Simulation summary

[r2SCAN] O vacancy in TiN(001)/m-HfO₂(010)/TiN(001), 4-fold Hf-coordinated site in m-HfO₂, 6.9 Å from the electrode's outermost plane at interface 1, 9.4×10¹³ cm⁻² (remark: one site in one model; not checked against measurements): defect formation energy, E_F set by the metal electrode, μ from the total energy of the O₂ molecule = 6.56 eV, scavenging energy to move this site's O into the electrode (negative if favourable), on an inner site of the electrode's N, which is pushed towards the interface or into it = 6.66 eV, E_scav(O), this site → pre-existing V_N in the electrode (negative = exothermic) = 2.00 eV, energy cost of taking O from this site to the nearer interface (negative = energy gain) = 0.44 eV
[LAK] an N vacancy in a stack of amorphous Al2O3 between TaN(001) electrodes with 4.8 more O per nm², 4.4 Å inside the electrode from interface 1, at a site bonded to 6 Ta, 8.0×10¹³ per cm² (remark: one site in one model; not checked against measurements): defect formation energy, E_F set by the metal electrode, μ from the total energy of the N₂ molecule = -0.44 eV